O-site Si in HfZrO₄ (P1̄, No. 2) (ordered alloy, host site 2i (neighbors: 1 × Hf, 2 × Zr, 1 × O, ⟨d⟩ = 2.20 Å)) was studied in DD-RSH-CAM (remark: this charge state isn't settled), where its distance from the Si atom to its nearest neighbour, Hf (charge -3) equals 2.46 Å and its displacement of the Si atom from the lattice site (charge -3) equals 1.29 Å.